the aqueous cleavage of the Si-O bond of Si(OSiH3)2(OH)-OSiH3 (a cluster model of SiO2) by acid hydrolysis with H3O⁺, 3 further explicit waters, etchant at 1 mol/L, associative path | ωB97M-V/SMD//B3LYP-D4 (remark: this method missed its lab check; a structure keeps a stray imaginary mode; probably too high, as the hydronium must stay beside the bond) | electronic energy of the second intermediate relative to the separated reactants (adduct): 10.5 kJ/mol